DFT results

According to r²SCAN, the (110) cubic PtRb2H6 surface (Fm-3m) (11.9 Å slab) has a CBM depth below vacuum of 1.42 eV.
According to r²SCAN+D3(BJ), the (100) tetragonal YBa2O3F surface (P4/nmm) (10.8 Å slab) has a CBM depth below vacuum of 0.73 eV.
According to r²SCAN, the (10-10) rhombohedral Fr2HCl surface (R-3m) (8.2 Å slab) has a CBM depth below vacuum of 0.84 eV.
According to GGA-PBEsol, the (100) surface of RbLi2F3 (Immm) (5.8 Å film) has a CBM depth below vacuum of 1.03 eV.
At the HSE level, the (100) surface of CsTaSBr4 (C2) (5.6 Å film) shows a CBM depth below vacuum of 4.20 eV.
At the r²SCAN-L level, a 2D slab of trigonal Zr3SSe5 (P31m) (thickness of 2 layers) shows a CBM depth below vacuum of 5.10 eV.
According to v2-sregTM, the (11-20) rhombohedral HgAsP surface (R3m) (7.0 Å slab) has a CBM depth below vacuum of 4.62 eV.
According to LDA, a (001) slab of TiRbSe2 (slab thickness of about 8 Å, indexed in the ordered cell, Se atoms nearest the surface replaced with Te) has a CBM depth below vacuum of 4.24 eV.
According to GGA-PBEsol, the (100) tetragonal EuFCl surface (P4/nmm) (8.0 Å slab) has a CBM depth below vacuum of 1.68 eV.
At the mBEEF level, the (11-20) surface of YTlSeTe (P-6m2) (8.4 Å film) shows a CBM depth below vacuum of 2.97 eV.
At the HSE level, the (11-20) hexagonal TlYSSe surface (P6_3mc) (10.1 Å slab) shows a CBM depth below vacuum of 2.14 eV.
At the r²SCAN+D4 level, a sheet of HgGaTeI (remark: doubtful) shows a CBM depth below vacuum of 3.71 eV.